Calculated properties

Calculations on Pb1 S2 Se2 Zn3 [Cmm2, no. 35] with PBEsol yield a CBM effective mass of 0.27 mₑ.
With r²SCAN, we obtain for Ag1 Cu1 Hg1 S4 Si1 [I-4, no. 82] a CBM effective mass of 0.17 mₑ.
With PBEsol, we obtain for Ba2 C1 F2 N2 [P-3m1, no. 164] a CBM effective mass of 0.60 mₑ.
With r²SCAN, we obtain for Na2 S4 Sn1 Zn1 [I-42m, no. 121] a CBM effective mass of 0.28 mₑ.
Calculations on Mg2 Pb1 S3 [P-3m1, no. 164] with WC yield a CBM effective mass of 0.38 mₑ.
Calculations on Br2 Cs1 F4 Ge1 Rb1 [I-4m2, no. 119] with r²SCAN+SOC yield a CBM effective mass of 0.63 mₑ.
Calculations on Se7 Si2 Y2 [C2/m, no. 12] with r²SCAN yield a CBM effective mass of 0.32 mₑ.
Calculations on CsAgPtF6 [P312] with r²SCAN-L (remark: doubtful) yield a CBM effective mass of 3.81 mₑ.